According to DFT-r2SCAN, the (1 1 0) face of BiMg2O2(AsO4) [Cmcm, orthorhombic] has a surface energy of 0.9 J/m².
At the DFT-HSE06 level, Ca2Ga2GeO7 [Cmm2, orthorhombic] shows a calculated band gap of 4.7 eV.